Calculated properties

r2SCAN+U run on GaMo7Si15AsO48 [P1] finished: volumetric mass density = 3.89 g/cc, energy above the lowest-energy combination of other phases = 99 meV/atom
DFT-HSE06 run on monoclinic Ag2GeHgS2Se2 [C2, no. 5] finished: calculated min. direct gap = 1.08 eV, calculated band-gap energy (incl. SOC) = 1.04 eV
r2SCAN+rVV10 run on NpB6O12 [C2/c] finished: calculated energy gap = 1.03 eV
DFT-r2SCAN run on monoclinic CdH2O2 [Cm, no. 8] finished: magnetic moment per atom = 0.00 μB/atom
DFT-r2SCAN run on monoclinic Ba3Ge2S2 [P2/c, no. 13] finished: shear modulus G = 17 GPa, Young's modulus E = 43 GPa
DFT-r2SCAN run on NbMnSi [P-62m] finished: volumetric mass density = 6.78 g/cc, energy above the lowest-energy combination of other phases = 11 meV/atom, E_coh per atom = 5.38 eV atom⁻¹, N(E_F) = 0.56 per eV per atom
DFT-r2SCAN run on tetragonal Zr2CuSb3 (zirconium copper antimonide) [P-4m2, no. 115] finished: bulk elastic modulus = 98 GPa
DFT-r2SCAN run on rhombohedral Lu17Al15O48 (lutetium aluminum oxide) [R-3, no. 148] finished: bulk elastic modulus = 175 GPa
DFT-r2SCAN run on trigonal KLiNb2O4 (potassium lithium niobium oxide) [P-3m1, no. 164] finished: proportion of the equilibrium particle surface occupied by the dominant facet type = 57 %, elongation of the Wulff shape = 1, Wulff crystal sphericity = 0.76
DFT-r2SCAN run on orthorhombic Ni2InPb2Bi4 intermetallic [Pmn21, no. 31] (remark: with spin-orbit coupling) finished: energy above the lowest-energy combination of other phases = 87 meV/atom
DFT-r2SCAN run on tetragonal Ta2CoAu intermetallic [P4/nmm, no. 129] finished: magnetic moment per atom = 0.00 μB/atom
DFT-r2SCAN run on orthorhombic Pt2CuB (platinum copper boride) [Pnma, no. 62], (001) surface finished: surface energy σ = 1.54 J m-2